Computed values

Formula & Space group & Method & Result \\
\hline
Sr2IrIn6 & P-3m1 & r2SCAN & formation energy from the elements -0.43 eV atom⁻¹ \\
Ta3Mo2Ir & Cmmm & r2SCAN & shear modulus 117 GPa; modulus of elasticity 305 GPa; negative ratio of transverse to axial strain 0.30; density ρ 15.6 g/cc; B 260 GPa; universal elastic anisotropy (AU) 0.21 \\